Calculated properties

Al4AuPdCa2 (Amm2, #38) | DFT (r2SCAN) | optical reflectivity R at 450 nm 54 % | optical reflectivity R at 550 nm 48 % | optical reflectivity R at 633 nm 50 % | optical reflectivity R at 650 nm 50 %
Sn2Zn2YbBa (P-3m1, #164) | DFT (r2SCAN) | optical reflectivity R at 450 nm 50 % | optical reflectivity R at 550 nm 53 % | optical reflectivity R at 633 nm 50 % | optical reflectivity R at 650 nm 49 %
Ga2Co3V3 (Pn-3m, #224) | DFT (r2SCAN) | optical reflectivity R at 450 nm 57 % | optical reflectivity R at 550 nm 64 % | optical reflectivity R at 633 nm 63 % | optical reflectivity R at 650 nm 62 %
orthorhombic NiGe | DFT (r2SCAN) | optical reflectivity R at 450 nm 48 % | optical reflectivity R at 550 nm 55 % | optical reflectivity R at 633 nm 57 % | optical reflectivity R at 650 nm 57 %
InCuY (P-62m, #189) | DFT (r2SCAN) | optical reflectivity R at 450 nm 47 % | optical reflectivity R at 550 nm 53 % | optical reflectivity R at 633 nm 51 % | optical reflectivity R at 650 nm 53 %
Zn2AgPd (Fm-3m, #225) | DFT (r2SCAN) | optical reflectivity R at 450 nm 39 % | optical reflectivity R at 550 nm 92 % | optical reflectivity R at 633 nm 95 % | optical reflectivity R at 650 nm 96 %
Ga2InPd (Cmcm, #63) | DFT (r2SCAN) | optical reflectivity R at 450 nm 74 % | optical reflectivity R at 550 nm 72 % | optical reflectivity R at 633 nm 72 % | optical reflectivity R at 650 nm 72 %
TiNiGa (P-62m) | DFT (r2SCAN) | optical reflectivity R at 450 nm 55 % | optical reflectivity R at 550 nm 55 % | optical reflectivity R at 633 nm 59 % | optical reflectivity R at 650 nm 59 %
SrPt2Zn9 (I41/amd) | DFT (r2SCAN) | optical reflectivity R at 450 nm 56 % | optical reflectivity R at 550 nm 63 % | optical reflectivity R at 633 nm 68 % | optical reflectivity R at 650 nm 68 %
AgCu2Pd (Fm-3m, #225) | DFT (r2SCAN) | optical reflectivity R at 450 nm 55 % | optical reflectivity R at 550 nm 61 % | optical reflectivity R at 633 nm 63 % | optical reflectivity R at 650 nm 63 %
Ga5Au3Y2 (P-4m2, #115) | DFT (r2SCAN) | optical reflectivity R at 450 nm 51 % | optical reflectivity R at 550 nm 56 % | optical reflectivity R at 633 nm 54 % | optical reflectivity R at 650 nm 54 %
ZrBa2O3 (Immm, #71) | DFT (r2SCAN) | optical reflectivity R at 450 nm 23 % | optical reflectivity R at 550 nm 24 % | optical reflectivity R at 633 nm 22 % | optical reflectivity R at 650 nm 22 %
Mn (I4/mmm, #139) | DFT (r2SCAN) | optical reflectivity R at 450 nm 30 % | optical reflectivity R at 550 nm 36 % | optical reflectivity R at 633 nm 33 % | optical reflectivity R at 650 nm 32 %
Zn3CoNb2 (P63/mmc, #194) | DFT (r2SCAN) | optical reflectivity R at 450 nm 53 % | optical reflectivity R at 550 nm 56 % | optical reflectivity R at 633 nm 55 % | optical reflectivity R at 650 nm 55 %
In4Rh5Mo (P4/mmm, #123) | DFT (r2SCAN) | optical reflectivity R at 450 nm 48 % | optical reflectivity R at 550 nm 54 % | optical reflectivity R at 633 nm 56 % | optical reflectivity R at 650 nm 57 %
Sn3Ni2Y2 (Cmcm, #63) | DFT (r2SCAN) | optical reflectivity R at 450 nm 46 % | optical reflectivity R at 550 nm 46 % | optical reflectivity R at 633 nm 50 % | optical reflectivity R at 650 nm 51 %